Calculated properties

| formula | symmetry | system | functional | remark | result |
|---|---|---|---|---|---|
| TiSeTe | - | two-dimensional structure, +1% uniaxial strain along a shortest lattice vector | DFT (PBE) | - | average nearest-neighbor distance ⟨dNN⟩ 2.627 Å; height difference Δz between the highest and lowest atoms 3.271 Å; shortest bond length from Ti to its first coordination sphere 2.540 Å; longest Ti bond length in the first coordination shell 2.811 Å; in-plane transverse strain -0.237 % |
| Cd4Fe4CO | Pmmm, no. 47 | on the lattice of Mn4Fe4CO | DFT (PBEsol) | - | average nearest-neighbor distance ⟨dNN⟩ 2.030 Å; average Cd-site bond length (2 nearest neighbors) 1.887 Å |
| AgCu2Co2 | R3m, no. 160 | on the lattice of AgCu2Al2 | DFT (PBE) | - | average nearest-neighbor distance ⟨dNN⟩ 2.622 Å; average Co-site bond length (12 nearest neighbors) 2.734 Å |
| PbO | - | sheet, +1.5% uniaxial strain in its plane, at right angles to a shortest lattice vector | DFT (PBE) | - | average nearest-neighbor distance ⟨dNN⟩ 2.343 Å; height difference Δz between the highest and lowest atoms 2.395 Å; shortest bond length from Pb to its first coordination sphere 2.343 Å; longest Pb bond length in the first coordination shell 2.361 Å; in-plane transverse strain -1.514 % |
| V2HfSi | Fm-3m, no. 225 | +3% uniaxial strain along [001], other dimensions held | DFT (PBEsol) | doubtful | average nearest-neighbor distance ⟨dNN⟩ 2.680 Å; shortest bond length from V to its first coordination sphere 2.680 Å; longest V bond length in the first coordination shell 2.680 Å |
| IrRu | R-3m | on the lattice of IrCo | DFT (PBEsol) | - | average nearest-neighbor distance ⟨dNN⟩ 2.568 Å; average Ru-site bond length (12 nearest neighbors) 2.602 Å |
| La6ZnSnC2 | P4/mmm, no. 123 | on the lattice of La6ZnGeC2 | DFT (PBEsol) | - | average nearest-neighbor distance ⟨dNN⟩ 2.751 Å; average Sn-site bond length (12 nearest neighbors) 3.622 Å |
| B2NP | R3m, no. 160 | -2.4% biaxial strain in the (0001) plane, other dimensions held | DFT (LDA) | - | average nearest-neighbor distance ⟨dNN⟩ 1.652 Å; shortest bond length from B to its first coordination sphere 1.554 Å; longest B bond length in the first coordination shell 1.944 Å |
| Ba3Ti2SnO9 | P4/mmm | +2.4% biaxial strain in the (100) plane, other dimensions held | DFT (PBE) | - | average nearest-neighbor distance ⟨dNN⟩ 2.209 Å; shortest bond length from Ba to its first coordination sphere 2.873 Å; longest Ba bond length in the first coordination shell 3.025 Å |
| BaCaTi2O6 | Amm2, no. 38 | on the lattice of BaSrTi2O6 | DFT (PBEsol) | - | average nearest-neighbor distance ⟨dNN⟩ 2.027 Å; average Ca-site bond length (12 nearest neighbors) 2.761 Å |
| WHf3O8 | Cmmm, no. 65 | on the lattice of WTi3O8 | DFT (PBE) | - | average nearest-neighbor distance ⟨dNN⟩ 1.958 Å; average Hf-site bond length (6 nearest neighbors) 2.012 Å |
| HfRuTiN3 | P3m1, no. 156 | on the lattice of HfZrTiN3 | DFT (PBE) | - | average nearest-neighbor distance ⟨dNN⟩ 2.131 Å; average Ru-site bond length (6 nearest neighbors) 2.270 Å |
| Sn2Ge2Se5S3 | - | two-dimensional structure, +2.4% biaxial strain in its plane | DFT (PBEsol) | - | average nearest-neighbor distance ⟨dNN⟩ 2.532 Å; height difference Δz between the highest and lowest atoms 3.065 Å; shortest bond length from S to its first coordination sphere 2.445 Å; longest S bond length in the first coordination shell 2.605 Å |
| CuPt-ordered Ga2PAs | - | +1.5% uniaxial strain along [11-20], other dimensions held | DFT (PBE) | - | average nearest-neighbor distance ⟨dNN⟩ 2.416 Å; shortest bond length from P to its first coordination sphere 2.391 Å; longest P bond length in the first coordination shell 2.438 Å |
| NiCu2Li | P4/mmm, no. 123 | on the lattice of NiCu2Zn | DFT (LDA) | - | average nearest-neighbor distance ⟨dNN⟩ 2.470 Å; average Li-site bond length (12 nearest neighbors) 2.495 Å |
| Sn4SSeTe2 | P2/m, no. 10 | on the lattice of Ge4SSeTe2 | DFT (PBE) | - | average nearest-neighbor distance ⟨dNN⟩ 2.836 Å; average Sn-site bond length (6 nearest neighbors) 2.896 Å |